DFT results

With HSE06+D3(BJ), we obtain for TaWSe<sub>3</sub>Te in P3m1 (under +1.5% shear between [0001] and [1-100]) a calculated band gap E<sub>g</sub> of 0.00 eV.